SiH4 on F-functionalized α-cristobalite SiO2(101) (4.9 F per nm²), molecular adsorbate, areal density 0.61 nm⁻²; rev-vdW-DF2//r²SCAN+rVV10 (remark: not checked against measurements); E_ad (negative values indicate attraction to the surface): -0.18 eV